First-principles data

| compound | system | method | remark | Pt 4f XPS chemical shift from the mean line of the electrode interior in the defect-free stack [eV] | Pt 4f core-level shift in the initial-state approximation, relative to the average for atoms inside the electrode in the absence of the defect [eV] | screening contribution to the Pt 4f binding-energy shift, referenced to the average inside the electrode of the defect-free stack [eV] |
|---|---|---|---|---|---|---|
| Pt(111)/amorphous HfO2/Pt(111) stack | Pt atom (bonded to 9 Pt at 2.77 to 3.06 Å and 2 Hf at 2.88 to 3.15 Å; 2.9 Å from the defect's centre; 0.3 Å outside the electrode's outer plane) at H on O's site (1.9 Å into the amorphous HfO2 from the electrode's outer plane) in a stack | PBEsol ΔSCF on r2SCAN geometries | atoms' shifts narrowly missed their lab check; one small model of the interface; the stack has a lower, rebuilt form; includes a wider rearrangement of the stack; atoms move off their sites | -0.09 | -0.45 | 0.36 |